{"formula": "AlGa3N3P", "sg": "Pm, #6", "xc": "mBEEF", "remark": "doubtful: it includes the strain energy of another functional's geometry", "mixing energy relative to Ga3AlN4 and Ga3AlP4 in the Pmm2 structure [meV atom⁻¹]": 178.5}